First-principles data

compound; case; theory; remark; result
InCl3 + SiHCl3 → In(SiCl3)Cl2 + HCl (silylation, gas phase); -; PW6B95-D3(BJ)//ωB97X-D3(BJ); not checked against measurements; H(products) − H(reactants) at 298 K 64.6 kJ/mol
[Ru(NH3)5(OH)]2+ cation in aqueous media; octahedral, one unpaired electron; B3LYP-D4/C-PCM with no outer waters; -; "shortest bond length from Ru to ammonia 2.125 Å; longest bond length from Ru to ammonia 2.148 Å; length of the Ru–O(H) bond 1.962 angstrom"